Computed values

Lu2Ir2O7 (space group Fd-3m), N substituting for O (next to 4 Lu), 1 in 28 / vdW-DF / density of states within about 0.4 eV of the Fermi energy: 0.463 states/eV per atom
La8PtAs3Te4 (space group R-3m), neutral vacant arsenic site, 32-atom cell / optB88-vdW / density of states within about 0.4 eV of the Fermi energy: 0.645 states/eV per atom
La3Ru2Zn9 (space group C2/m), neutral Ru-on-La antisite (17-fold site), 28-atom cell / r2SCAN+rVV10 / density of states within about 0.4 eV of the Fermi energy: 0.551 states/eV per atom
Ti3Co2Pd2As4 (space group Pm) / PBEsol / density of states within about 0.4 eV of the Fermi energy: 0.671 states/eV per atom
AgCu5P (space group P4/mmm), neutral vacant silver site, 28-atom cell / HSE06 / density of states within about 0.4 eV of the Fermi energy: 0.257 states/eV per atom
Be17Zr2 (space group R-3m), neutral vacant beryllium site (10-fold site), 38-atom cell / r²SCAN / density of states within about 0.4 eV of the Fermi energy: 0.175 states/eV per atom
Sr2CaPt7Si2 (space group C2/m) / PBEsol / density of states within about 0.4 eV of the Fermi energy: 0.353 states/eV per atom
MnPdNiAu (space group I-4m2), Ag substituting for Ni, 1 in 8 / r²SCAN (remark: doubtful) / density of states within about 0.4 eV of the Fermi energy: 0.627 states/eV per atom / electron spin polarization in an energy window around EF: -7.82 % / largest single-site spin moment (m_max): 4.211 μ_B
Ba4Mg3Zn (space group P4/mmm) / r2SCAN+SOC / density of states within about 0.4 eV of the Fermi energy: 0.899 states/eV per atom
TiNbWN3 (space group P-6) / r²SCAN / density of states within about 0.4 eV of the Fermi energy: 0.069 states/eV per atom
Ga3AlN3As (space group Pm) / r²SCAN / density of states within about 0.4 eV of the Fermi energy: 0.040 states/eV per atom
magnetite (iron(II,III) oxide) / optPBE-vdW / density of states within about 0.4 eV of the Fermi energy: 1.187 states/eV per atom / electron spin polarization in an energy window around EF: -23.11 % / largest single-site spin moment (m_max): 3.685 μ_B [experiment: ordered moment 3.82 μB (for Fe, A site, polarized neutron diffraction)]